Calculated properties

Q: What does SevenNet-l3i5 (machine-learned potential) give for SnTaS2Te2 (space group #44) (remark: doubtful: it relaxed to a cell whose proportions differ from the given one's by over 8%; without LO-TO splitting)?
A: The highest zone-center phonon frequency is 311 cm-1.